r2SCAN+U shifted to the HSE06 gap run on Sr2BiFeO6 (space group I4/m, no. 87) finished: calculated absorption edge offset above E_g = 0.73 eV, photon energy at which the direct absorption coefficient reaches 10 μm⁻¹ = 3.02 eV, absorption coefficient at 589 nm from direct transitions = 0.17 per μm, limiting efficiency of a 0.5-micrometre-thick solar cell based on the direct absorption spectrum = 10.9 %
r2SCAN run on Ru2ZnSi (space group Cmcm, no. 63) finished: number of 4d electrons per ruthenium atom in filled states = 7.6, centre of gravity of the occupied Ru 4d states with respect to the Fermi energy = -2.65 eV, number of 3d electrons per zinc atom in filled states = 9.9, centre of gravity of the occupied Zn 3d states with respect to the Fermi energy = -7.26 eV, number of 3p electrons per silicon atom in filled states = 2.6, centre of gravity of the occupied Si 3p states with respect to the Fermi energy = -4.55 eV
r2SCAN run on V2CrRh (space group P4/mmm) finished: ⟨V_Bader⟩(V) = 10.6 Å³, ⟨V_Bader⟩(Cr) = 13.3 Å³, ⟨V_Bader⟩(Rh) = 18.2 Å³
r2SCAN run on Y3AuIn3Ge2 (space group P-62m, no. 189) finished: real part of the dielectric function at 633 nm = 5.7, Im(ε) at 633 nm = 22
r2SCAN run on Mg2TaN3 (space group Cmc21) finished: V_zz(Mg) = -0.91 ×10²¹ V/m², EFG asymmetry parameter η at the Mg site = 0.91, magnitude of the Mg quadrupole coupling constant = 4.39 MHz, frequency of the uppermost Mg NQR line = 1.18 MHz, V_zz(Ta) = 13.6 ×10²¹ V/m², EFG asymmetry parameter η at the Ta site = 0.93
r2SCAN run on Pt4Zn5Ga2 (space group P2/m) finished: average net Bader charge per Pt atom = -0.92 e, average net Bader charge per Zn atom = 0.49 e, average net Bader charge per Ga atom = 0.62 e
r2SCAN+rVV10 shifted to the HSE06 gap run on PbCl4 (space group C2/c, no. 15) finished: b-axis refractive index at 589 nm = 2.08, n(589 nm) at 25° from the a axis = 2.08, refractive index at 589 nm at 51° to the c axis = 2.09
r2SCAN+rVV10 run on K4AgPu3S8 (space group C2/m) finished: spin polarization of the current = 100 %
r2SCAN+rVV10 run on Y2OTe2 (space group Ibam, no. 72) finished: electron effective mass along c = 0.28 mₑ, electron mass parallel to the b-axis = 0.29 mₑ, a-axis electron effective mass = 1.1 mₑ
r2SCAN run on Ca5Au2Bi (space group I4/mcm, no. 140) finished: DOS at E_F with SOC = 0.57 per eV per atom
r2SCAN run on Hg3SnSe2F6 (space group C2/m, no. 12) finished: ⟨V_Bader⟩(Hg) = 24.7 Å³, ⟨V_Bader⟩(Sn) = 9.3 Å³, ⟨V_Bader⟩(Se) = 27.2 Å³, ⟨V_Bader⟩(F) = 15.2 Å³
r2SCAN run on BaZn4 (space group I4/mmm) finished: volume = 22 Å3/atom